DFT results

LDA predicts that Cs2K2AgAuSb2 (space group P-1) (remark: doubtful: it includes the strain energy of another functional's geometry) has an excess enthalpy over a mechanical mixture of P21/m CsKAgSb and P21/m CsKAuSb of -1.396 meV/atom.